We ran DFT (PBEsol) on Pd substituting for Si in HfNi2Si2 (I4/mmm) (25% Pd) and found that its electronic density of states near the Fermi level (within about 0.4 eV) is 0.710 states/eV per atom.
When BaRh2GeP (I4mm) is calculated with hybrid DFT (HSE06), the electronic density of states near the Fermi level (within about 0.2 eV) is 0.311 states/eV per atom.
We ran r2SCAN+D3(BJ)-ATM on a neutral missing P atom (V_P) (site 2 of 4) in ordered In0.25Al0.75P (R3m) (32-site supercell) (remark: doubtful: the moment doesn't fit the electron count, so bands are partly filled on this k-mesh) and found that its total spin moment per cell is 0.778 Bohr magnetons and its maximum local spin moment is 0.071 Bohr magnetons.
We ran DFT (PBEsol) on the (100) facet of Rh3Ni (I4/mmm) (7.4 Å thick film) and found that its surface energy per unit area is 2.8 J/m^2.
When Cu4CoSn2S7 (C2) is calculated with DFT (r2SCAN) (remark: not the ground state), the bulk modulus is 77 GPa.
We ran BLYP on a neutral missing Ga atom (V_Ga) in LaZn2GaGe (P4/nmm) (40-atom cell, chemical potentials of the pure elements) (remark: doubtful: it includes the strain energy of another functional's geometry) and found that its E_f is 0.5 eV.
When MgZrIrIn (F-43m) is calculated with DFT-LDA, the direction-averaged hole mass m_h (harmonic mean) is 0.565 m0.
When Al substituting for Ge (Al_Ge) (3-fold site) in ZrGe2N4 (R3m) (1 out of 8) is calculated with DFT (r2SCAN), the theoretical widest band gap in the vicinity of the Fermi level is 1.899 eV and the theoretical energy gap between occupied and unoccupied states is 0.000 eV.
When a thin (101)-oriented layer of Ca5Ag4Zn (film thickness ~7 Å, {510}-oriented with respect to the parent cubic axes, Au in place of the outermost Ag) is calculated with DFT (PBEsol), the work function is 3.3 eV.
When Au substituting for Ti (Au_Ti) in L12 TiPd3 (1 out of 8) is calculated with vdW-DF3-opt1 (remark: doubtful), the ΔE_sub is 1.7 eV.
We ran SOGGA on TaV2MoO6 (P1) (remark: doubtful) and found that its theoretical energy gap between occupied and unoccupied states is 0.136 eV.
When Pd substituting for Hf in AlB2-type HfB2 (P6/mmm) (1 in 8) is calculated with DFT (PBEsol), the electronic density of states near the Fermi level (within about 0.4 eV) is 0.167 states/eV per atom.
When a sheet of W2SeTe3 (P21/m) (2 layers) is calculated with TASK, the VBM depth below vacuum is 4.4 eV.
We ran MACE-MPA-0 (machine-learned potential) on Ti2TaNi (P4/mmm) (remark: doubtful: it relaxed to a cell whose proportions differ from the given one's by over 8%) and found that its formation energy per atom is -0.2 eV/atom.
When cubic PdSe2 is calculated with N12, the electronic density of states near the Fermi level (within about 0.4 eV) is 0.563 states/eV per atom.
We ran DFT (r2SCAN) on neutral Cu in an interstitial position (Cu_i) in Cs3PdH5 (P4/mbm) (36-site supercell) and found that its maximum host-atom displacement Δr_max is 2.447 Å.
We ran PET-OMat-S (machine-learned potential) on the (10-10) surface of Sr2Ni3 (P-3m1) (3.5 Å film) and found that its surface energy per unit area is 1.1 J/m^2.
We ran r2SCAN+rVV10 on HfZrTaTeSe5 (Cm) and found that its theoretical electronic band gap is 0.0 eV.
When the (100) surface of Cd2ZnSeTe2 (Cmc21) (13.2 Å film) is calculated with DFT (PBEsol), the E_vac − E_CBM is 4.0 eV.
We ran HISS on ScGa3Al3N7 (R3m) and found that its theoretical widest band gap in the vicinity of the Fermi level is 3.182 eV and its theoretical energy gap between occupied and unoccupied states is 3.182 eV.
We ran hybrid DFT (HSE06) on the (110) facet of Co4ZnGa3 (P4/mmm) (6.0 Å thick film) and found that its electronic density of states near the Fermi level (within about 0.2 eV) is 0.209 states/eV per atom, its spin polarisation of the electronic states near the Fermi level is 13.17 % and its maximum local spin moment is 1.801 Bohr magnetons.
We ran DFT (PBEsol) on Mg4LaIr2 (P42/mnm) and found that its elastic constant C33 is 111.6 GPa, its elastic constant C44 is 46.53 GPa, its Poisson's ratio (Voigt–Reuss–Hill average) is 0.328, its longitudinal sound speed in the polycrystalline material is 4.042 km s⁻¹, its aggregate shear-wave velocity V_S is 2.047 km s⁻¹ and its Θ_D (elastic) is 251.3 K.
When InGaO3 (Cmc21) is calculated with TASK, the strong-absorption onset (α = 10 μm⁻¹) is 4.679 eV, the optical reflectance for 589 nm light is 8.525 %, the optical constant n at 589 nm is 1.825, the extinction coefficient k at 589 nm is 0.000, the optical constant n at 193 nm is 1.969 and the extinction coefficient k at 193 nm is 0.343.
We ran r2SCAN+SOC on Cd substituting for Al (Cd_Al) in Zr3Ta2AlC2 (P3m1) (1 out of 4) and found that its electronic density of states near the Fermi level (within about 0.4 eV) is 0.602 states/eV per atom.